First-principles data

the gas-phase dissociative ionization e⁻ + Ru(allyl)I(CO) → Ru(allyl)I⁺ + CO + 2 e⁻ was studied in CCSD(T)//ωB97X-D3(BJ) (remark: not checked against measurements; some of this molecule's thresholds have a large triples correction; a ground state's spin is unsure), where its thermochemical threshold E_th(0 K) equals 9.87 eV.

Within LDA, wurtzite AlN with Zr on 6.25% of the cation sites and compensating vacancies on 2.08% of the cation sites ((0001) film at -3% biaxial strain, one quasi-random Al44Zr3N48 cell, uniform polarization reversal through the layered hexagonal structure) (remark: not checked against measurements) is found to have an energy barrier for polarization reversal of 526.3 meV per formula unit, an energy of the switched state relative to the initial state, with the dopant sites unchanged of 0.2 meV per formula unit and a ½ΔP on switching, c-axis component of 143.8 μC/cm².

Within binary-encounter-Bethe (BEB) theory on G0W0 levels//ωB97X-D3(BJ), gaseous ZnMe(NHtBu) (name: (tert-butylamido)(methyl)zinc) (remark: not checked against measurements) is found to have a 70 eV total electron ionisation (EI) cross-section of 20.3 Å², a 100 eV total electron ionisation (EI) cross-section of 20.0 Å², a 200 eV total electron ionisation (EI) cross-section of 16.4 Å², a 500 eV total electron ionisation (EI) cross-section of 10.1 Å² and a 1000 eV total electron ionisation (EI) cross-section of 6.26 Å².

Within RPBE on rescaled r2SCAN geometries, N at an interstitial site (Nᵢ) in titanium diboride (space group P6/mmm) (in equilibrium with N₂ at 1 bar, compound phases excluded) (remark: not checked against measurements) is found to have a base-10 logarithm of the solid solubility of nitrogen at 100 °C in atoms per matrix atom of -70.7, a base-10 logarithm of the solid solubility of nitrogen at 400 °C in atoms per matrix atom of -41.0 and a base-10 logarithm of the solid solubility of nitrogen at 800 °C in atoms per matrix atom of -27.2.

Within PBEsol, Pb impurity at the Σ9 (114)[11̄0] symmetric tilt grain boundary in body-centered cubic Mo (area per solute atom of 0.84 nm²) (remark: the same calculation in r2SCAN missed its lab check) is found to have an E_seg at the most favorable segregation site, relative to a substitutional site in bulk Mo (negative if bound) of -1.87 eV.

A W atom (in F4W; bonded to 4 F, and to 2 O of the surface) of the adsorbed product of the step O-H* + O-WF5* → (O)2WF4* + HF (earlier: WF6 binds at O-H and loses F as HF) on am-InGaZnO₄ with a surface OH concentration of 6.9 per nm² (surface concentration Γ = 0.86 nm⁻²) was studied in r2SCAN ΔSCF on r2SCAN+rVV10 geometries (remark: not checked against measurements; one small patch, and a learned potential made the glass; the surface is metastable, as it has a lower form; the product may have lower forms; less sure for a transition metal in a compound), where its initial-state part of BE(W 4f7/2) − BE(4f7/2 of W bonded to 6 F in WF₆ gas) equals -2.28 eV.

An Y atom occupying a Zr lattice site (Y_Zr) in zircon (ZrSiO₄) (charge +1, spin 1, about C1 symmetry, nucleus: O with 1 Si at 1.66 Å and 2 Zr at 2.22 to 2.28 Å, 2.45 Å from the atom with the most spin) was studied in PBEsol on HSE06 geometries, where its a_iso(¹⁷O) equals -9.41 MHz, its ¹⁷O anisotropic HFCC A_aniso (A∥ = A_iso + 2A_aniso) equals -16.7 MHz, its C_Q(¹⁷O) equals 2.55 MHz and its site spin magnetisation (Voronoi-cell integration) equals 0.215 electrons.

An O atom (bonded to 4 Ga at 1.88 to 2.17 Å) in amorphous In-Ga oxide (In:Ga = 1:5) (defect-free, quenched sample 5) was studied in r2SCAN with semicore states (remark: such values missed their lab check; a learned potential made the glass), where its C_Q (e²qQ/h) of ¹⁷O equals -2.03 MHz.

Within ωB97M-V//r2SCAN+rVV10, the reaction Al(tfac)* + F* + Htfac(g) → Al(tfac)2* + HF(g) (tfac = trifluoroacetylacetonate) at the added Al atom (originally bonded to 5 F) on α-AlF₃(011̄2) with a single AlF₃ ad-unit (1.92 nm² surface cell) (remark: not checked against measurements; a state may be metastable) is found to have a reaction energy for uptake of the ligand of -1.10 eV.

Within PBE0-D3(BJ)/SMD//B3LYP-D4, the aqueous cleavage of the Ge-Ge bond of Ge(OH)-Ge at a corner of a ten-atom cage cut from germanium and capped with H, as on a (111) face (a cluster model of germanium) by HF (with 3 extra explicit water molecules and 1 M etchant, via an associative route) (remark: this method missed its lab check; rough, as its top isn't a saddle; ωB97M-V's barriers for Ge and SiGe are far above those from measured etch rates) is found to have a Gibbs free energy barrier at 25 °C (largest rise from the reactants or any preceding minimum) of 136.0 kJ/mol and a log10(k_Eyring/s⁻¹) per bond at 25 °C with 1 mol/L etchant of -11.0.

Re on Hf's site in HfZrO4 (space group P21) (an ordered alloy, with the pure elements as reservoirs) was studied in rev-vdW-DF2 with HSE06 band edges (remark: not checked against measurements), where its defect formation energy at mid-gap equals 7.55 eV and its q minimizing the formation energy E_f(q) at E_F = E_g/2 above the VBM equals 1 e.

Within r2SCAN, t-HfO₂:Ho (P42/nmc) with 18.8% Ho on the cation sublattice and 4.69% charge-compensating V_O on the O sublattice (zero stress, one Hf₂₆Ho₆O₆₁ special quasirandom structure (SQS)) (remark: not checked against measurements; the tetragonal cell is distorted, and is tetragonal only on average; nearer to cubic than to tetragonal; 4f levels left out) is found to have a calculated electronic band gap (counting any defect levels) of 4.72 eV.

a bilayer of ZrSSe (S-Zr-Se from the bottom) on SnSe₂ in AbC AcB stacking (site order bottom to top, uppercase = anion, coherently strained layers) was studied in rev-vdW-DF2 (remark: not checked against measurements; sensitive to the choice of valence shells), where its interlayer spacing d (between the facing atomic planes) equals 3.057 Å.

Within LAK on r2SCAN geometries, a Ga atom (bonded to 5 O; 3.62 Å from the defect) (the higher in coupling of 2 such) at an O vacancy (charge 0; the missing O was bonded to 1 In and 2 Ga; nearest metals In at 1.3 Å, Ga at 1.8 Å, Ga at 2.4 Å, In at 3.3 Å and Zn at 3.5 Å) in amorphous 2:3:1 indium-gallium-zinc oxide (remark: such values missed their lab check; a learned potential made the glass; the sign means little, as η is near 1) is found to have a C_Q (e²qQ/h) of ⁷¹Ga of -10.7 MHz.

a single Al adatom at a B step (with a triangular microfacet), with Mg in every second site of its edge, of Al(111) was studied in r2SCAN+rVV10 (remark: this method missed its lab check on metal adatoms; the added element's arrangement is assumed), where its E_ads(step foot) relative to the gas-phase atom (negative = exothermic) equals -3.330 eV.

Within HSE06, an Au atom occupying a Zr lattice site (Au_Zr) in monoclinic zirconium dioxide (charge +2, spin 1/2, about C1 symmetry, nucleus: Au with 6 O at 1.96 to 2.07 Å, part of the defect, 2.89 Å from the atom with the most spin) (remark: transition-metal guests' couplings missed their lab check) is found to have a ¹⁹⁷Au isotropic hyperfine coupling constant of -2.74 MHz and an axial hyperfine constant b of the ¹⁹⁷Au nucleus (where A∥ = a + 2b) of -0.10 MHz.

A Ga atom (bonded to 4 O; 3.70 Å from the defect) at an O vacancy holding one H (charge -1; as H on metal; the missing O was bonded to 2 Ga and 1 Zn; nearest metals Ga at 1.4 Å, Ga at 1.8 Å, Zn at 2.8 Å, Ga at 3.2 Å and Ga at 3.3 Å) in a-GaZnO (Ga:Zn = 5:1) was studied in r2SCAN (remark: not checked against measurements; a learned potential made the glass; metals trap two of the electrons; without the cell's charged background, about 0.2 eV higher per unit of positive charge; with the core hole its sign may differ), where its initial-state Ga 1s core-level shift (CLS) from the mean Ga binding energy in the defect-free film equals -0.25 eV and its Ga 1s BE shift (initial state only, same atom, defective minus pristine) equals -0.40 eV.

Al,H-codoped polar orthorhombic Hf₀.₅Zr₀.₅O₂ (Pca2₁) with Al on 3.12% of cation sites and H on 1.56% of anion sites (zero stress, one Zr₁₆Hf₁₅AlO₆₃H special quasirandom structure (SQS)) was studied in r2SCAN+rVV10 (remark: not checked against measurements), where its a-axis lattice constant equals 5.249 Å, its lattice constant b equals 5.025 Å and its unit-cell edge c equals 5.045 Å.

Within r2SCAN+rVV10, the C₂H₄ + chlorinated monoclinic HfO₂(1̄11) system with 2.3 terminal and 6.9 bridging Cl per nm² (undissociated, 0.76 molecules/nm²) is found to have an adsorbate net charge from Bader analysis of 0.02 e and a change in vacuum level on adsorption of -0.03 eV.

The complex formed by a Ti atom occupying a Mo lattice site and a C atom occupying a S lattice site (Ti_Mo–C_S) in molybdenite (molybdenum disulphide) (space group P6₃/mmc) (2H polytype, at the measured lattice, charge 0, Cs symmetry, local vibrational mode: the 2nd highest of 3) was studied in RPBE, where its harmonic vibrational wavenumber equals 579 cm-1.

C on Al's site next to a vacancy of O in alpha-Al2O3 (space group R-3c) (net spin 1 μB at charge 0 and 2 μB at charge -1) was studied in HSE06 + one-dimensional multiphonon theory (remark: it has rearranged away from the named sites; one charge is never the lowest (negative U); the same atoms are lower as another defect; the carrier changes its orbital on the way; one vibration describes it poorly; from an extrapolated curve; such values missed their lab check badly, and real capture can be far faster), where its σ_n(T = 300 K) for direct multiphonon capture of an electron at a defect of charge 0 equals 1e-14 cm², its σ_n(T = 150 K) for direct multiphonon capture of an electron at a defect of charge 0 equals 1.2e-14 cm², its σ_n(T = 450 K) for direct multiphonon capture of an electron at a defect of charge 0 equals 1.1e-14 cm², its direct multiphonon electron capture coefficient at 300 K for the defect in charge state 0 equals 1.9e-07 cm³/s and its E_a of the electron capture cross section around 300 K, defect initially in charge state 0 equals 0.00 eV.

Within B3LYP-D4/C-PCM, the first transition state in the aqueous cleavage of the Si-Si bond of Si(OH)3-SiH2CH3 (a cluster model of carbon-doped silicon) by F⁻ (3 further explicit waters, etchant at 1 mol/L, associative path; at this point: Si-F forms) is found to have an internuclear distance of the scissile Si–Si bond to the leaving group of 2.337 Å, a magnitude of the imaginary vibrational frequency of 111 cm-1, a forming Si–F bond distance of 2.129 Å and a bond angle between the attacking and departing groups of 80 degrees.

An O atom (bonded to 4 In; 3.03 Å from the defect) at an O vacancy (charge 0; the missing O was bonded to 2 In and 1 Zn; nearest metals Zn at 1.7 Å, In at 2.1 Å, In at 2.5 Å, Zn at 2.7 Å and In at 3.0 Å) in a-InZnO (In:Zn = 5:1) was studied in HSE06 on r2SCAN geometries (remark: such values missed their lab check; a learned potential made the glass; it may ionize in a larger cell), where its C_Q (e²qQ/h) of ¹⁷O equals 3.09 MHz.

Within ωB97X-D3(BJ), the gas-phase ligand exchange Ni(CH2CHCH2)Cp + SiF4 → NiCpF + SiF3CH2CHCH2 is found to have a transition-state entropy at 298 K and 1 bar relative to the separated reactants, triplet path, step 1 of 2 of -142.6 J/(mol K) and a zero-point energy contribution to the TS enthalpy, step 1 of 2, triplet path, relative to isolated reactants of -1.3 kJ/mol.

Within r2SCAN+rVV10, (001)-oriented polar orthorhombic ZrO₂ (space group Pca2_1) between short-circuited titanium-terminated TiC(111) electrodes (8 cation planes thick, rock-salt TiC strained to fit the film, abrupt single-domain model, polarization counted from cubic fluorite, at the interface that the polarization points away from) (remark: not checked against measurements; the film became distorted at an interface) is found to have a distance between the film's outermost cation plane and the first electrode plane of 2.95 Å, a first-layer buckling of the electrode of 0.07 Å, a net Bader charge on the half of the electrode adjacent to the interface of 5.97 e/nm², a mean O Bader charge (outermost O sites of the film) of -1.39 e and a Δz_max of the film's O beyond its outermost cations of 1.76 Å.

An O atom (bonded to 2 In and 1 Ga; 3.54 Å from the defect) at interstitial H (charge -1; as a hydroxyl; nearest metals In at 2.6 Å, In at 2.6 Å, In at 2.7 Å, In at 2.8 Å and In at 3.1 Å) in amorphous 10:1:1 indium-gallium-zinc oxide was studied in HSE06 on r2SCAN geometries (remark: such values missed their lab check; a learned potential made the glass; it may ionize in a larger cell; metals trap two of the electrons, and in HSE06 such forms are almost never as stable as charge +1), where its C_Q (e²qQ/h) of ¹⁷O equals 3.67 MHz.

a shorted FeCAP made of (001)-oriented Pca21 Hf₀.₅Zr₀.₅O₂ and W(110) electrodes (8 cation planes thick, ordered alloy, bcc W strained to fit the film, abrupt single-domain model, polarization counted from cubic fluorite, with Sr in place of all the outermost cations and 1 O removed for each outermost cation at its top interface, polarized away from the top interface) was studied in TASK on r2SCAN+rVV10 geometries (remark: not checked against measurements), where its out-of-plane electric field E_z inside the film (negative if antiparallel to P) equals 6.4 MV/cm.

The complex formed by H at an interstitial site and an O atom occupying a N lattice site (Hᵢ–O_N) in beta-silicon nitride (N site, CN = 3 (Si), d_avg = 1.73 Å, M = 1 μB (q = -1), 0 μB (q = -2), metastable at q = -2) was studied in HSE06 (remark: one charge is never the lowest (negative U); the pair isn't bound at some charges; from an extrapolated curve; such values missed their lab check), where its Franck–Condon shift d_FC in charge state -2, from the geometry of charge state -1 equals 1.66 eV and its Huang–Rhys factor S for relaxation in charge state -2 from the geometry of charge state -1 equals 29.

Re on Ga's site in wurtzite GaN (space group P63mc) (charge +2, spin 1, about C3v symmetry, nucleus: N with 4 Ga at 1.93 to 1.96 Å, 4.95 Å from the atom with the most spin, mean of 3 alike) was studied in HSE06, where its isotropic ¹⁴N hfcc equals 0.62 MHz, its nitrogen-14 anisotropic hyperfine parameter (A∥ − a)/2 equals 0.14 MHz, its e²Qq/h (¹⁴N) equals 0.34 MHz, its quadrupole asymmetry parameter equals 0.23, its site spin magnetisation (Voronoi-cell integration) equals 0.004 electrons and its integrated p spin density inside the atomic PAW sphere equals 0.003 electrons.

The reaction CH3* + H* → CH4(g) (recombinative desorption) at the two atoms of one dimer (Ge-CH3 and Sn-H) on H-terminated Ge(001)-(2×1) except at the reaction site (2.56 nm² surface cell) was studied in HSE06-D3(BJ)//r2SCAN+rVV10 with a ωB97M-V cluster correction (remark: r2SCAN+rVV10 missed its lab check on barriers; the surface rearranged as it relaxed), where its activation energy equals 2.35 eV and its E_b,rev referenced to the adsorbed products equals 1.76 eV.

Within r2SCAN, an O atom (bonded to 3 In and 1 Zn; 3.84 Å from the defect) at interstitial H (charge +1; as a hydroxyl; nearest metals Zn at 2.4 Å, Zn at 2.5 Å, Zn at 2.5 Å, In at 2.6 Å and In at 2.7 Å) in amorphous In-Ga-Zn oxide (In:Ga:Zn = 5:1:3) (remark: not checked against measurements; a learned potential made the glass; the structure isn't a minimum in HSE06; includes a lasting rearrangement of the glass; without the cell's charged background, about 0.2 eV higher per unit of positive charge; with the core hole its sign may differ) is found to have an initial-state O 1s core-level shift (CLS) from the mean O binding energy in the defect-free film of -0.13 eV and an O 1s BE shift (initial state only, same atom, defective minus pristine) of -0.22 eV.

the reaction Ni(CH₂CHCH₂)₂* → Ni(CH₂CHCH₂)(CH₂CHCH)* + H* on Ni-terminated δ-Ni₂Si(100) (axes b < a < c) precovered with 2.9 CH₂CHCH₂ per nm² (surface cell area 1.05 nm²) was studied in rev-vdW-DF2 (remark: this method missed its lab check on clean surfaces' barriers; the layer rearranges into a higher form than its reference, and a lower one may exist), where its activation energy from the adsorbed reactant equals 0.81 eV and its E_TS − E(gas-phase reactant) equals -0.03 eV.